DFT results

crystal; symmetry; case; method; remark; E_vac − E_VBM [eV]
trigonal Ga2AsSb; P3m1; (11-20)-oriented surface, film thickness 6.3 Å; r2SCAN; -; 5.25
monoclinic Bi4Sb2STe8; C2/m; two-dimensional structure, 2-layer; PBE; -; 4.93
monoclinic titanium sulfide (TiS3); P21/m; two-dimensional structure, 3-layer; r²SCAN+D3(BJ); -; 5.58
rhombohedral GeBi2Te4; R-3m; two-dimensional structure, 2-layer; rev-vdW-DF2; -; 5.04
tetragonal PNbS4; I-4; (100)-oriented surface, film thickness 8.4 Å; revPBE; doubtful: the cells may differ in a second way, such as a distortion that only some of them made, so their differences needn't come from the stated change; 5.82
CuPt-ordered GaAlAs2; R3m; (11-20) surface, 4.1 Å film; LDA; -; 5.64
trigonal lithium gallium sulfide (LiGaS2); P-3m1; (10-10)-oriented surface, film thickness 18.3 Å; HSE06@PBE; -; 6.87
rhombohedral CrBr3; -; two-dimensional structure, 2-layer; PBE; -; 6.19